Computed values

compound & space group & system & method & computed band gap [eV] & measured \\
\hline
Cu2SnSb & Pmc21 & on the lattice of Au2SnSb & DFT-PBEsol & 0.0 & - \\
Al3NbMo4 & P4/mmm & -1.5% biaxial strain in the (100) plane & DFT-r2SCAN & 0.0 & - \\
NiAs-type molybdenum mononitride & - & sheared by +3.6% between the [11-20] and [1-100] axes & DFT-PBEsol & 0.0 & unstrained MoN (phase not stated): band gap = 0 eV (a metal, no gap) \\
tetragonal Sc$_{5}$Sb$_{4}$Te & #87 & - & DFT (LDA) & 0.0 & - \\
monoclinic TaPtS$_{2}$Te$_{2}$ & #10 & - & vdW-DF-cx & 0.0 & - \\
tetragonal Sn$_{2}$HfPbO$_{6}$ & #99 & - & RS-DDH & 3.0 & - \\
orthorhombic Ru$_{2}$CoNiAl$_{4}$ & #71 & - & DFT-HSE06 & 0.0 & - \\
TiV2CrC4 & R3m & -0.75% biaxial strain in the (0001) plane & vdW-DF2 & 0.0 & - \\